With LAK, we obtain for Al1 Ni2 Zr1 (space group Fm3̄m) a spin moment at the Ni site of 0.61 μ_B. Experimentally, NiO (Fm-3m) has an ordered moment of 1.77 μB (for Ni). Calculations on rock-salt nickel monoxide with PBE0 yield a spin moment at the Ni site of 1.68 μ_B.